Computed values

Q: What does DFT-PBEsol give for V₂Ir₃Ga intermetallic (P4/mmm, No. 123)?
A: The density of states within about 0.2 eV of the Fermi level is 0.796 states/eV per atom, the shear modulus (Hill average) is 127.8 GPa, the Young's modulus (Hill average) is 332.6 GPa, the elastic constant C11 is 519.0 GPa, the elastic constant C12 is 125.8 GPa and the elastic constant C13 is 207.9 GPa.

Task: estimate the BEEF-vdW result for MoCu₂ intermetallic (I4/mmm, No. 139).
Answer: calculated band gap 0.00 eV

Task: estimate the DFT-PBEsol result for cadmium mercury zinc sulfide (CdHgZn₂S₄) (Cm, No. 8) (+1.5% uniaxial strain along [010], other dimensions held).
Answer: energy relative to the unstrained cell 1.490 meV/atom and uniaxial stress, positive in tension 1.437 GPa

Task: estimate the r2SCAN+rVV10 result for HgPb₂SeTe₂ (P1, No. 1) (remark: doubtful).
Answer: mean electron mass 0.27 electron masses